Ir4Sb4Se3S (space group R3, rhombohedral) by DFT-LDA (remark: doubtful: it includes the strain energy of another functional's geometry) => mixing energy relative to IrSbSe and IrSbS in the P213 structure 8.426 meV atom⁻¹